DFT results

r2SCAN meta-GGA predicts that Li₂Pt(OH)₆ [P2₁/c] has a mean Bader basin volume (Li) of 3.1 Å³, a mean Bader basin volume (Pt) of 12.7 Å³, a mean Bader basin volume (O) of 15.2 Å³ and a mean Bader basin volume (H) of 1.9 Å³.

r2SCAN meta-GGA predicts that Li3Ca2TaO6 [C2/m] has a mean Bader basin volume (Li) of 3.4 Å³, a mean Bader basin volume (Ca) of 11.3 Å³, a mean Bader basin volume (Ta) of 8.9 Å³ and a mean Bader basin volume (O) of 15.9 Å³.

r2SCAN meta-GGA predicts that Sc6C2S [P-31m] has a mean Bader basin volume (Sc) of 17.9 Å³, a mean Bader basin volume (C) of 19.0 Å³ and a mean Bader basin volume (S) of 25.5 Å³.

r2SCAN+rVV10 gives TlAgB₂Br₈ [R-3] a mean Bader basin volume (Tl) of 31.1 Å³, a mean Bader basin volume (Ag) of 20.4 Å³, a mean Bader basin volume (B) of 4.5 Å³ and a mean Bader basin volume (Br) of 32.0 Å³.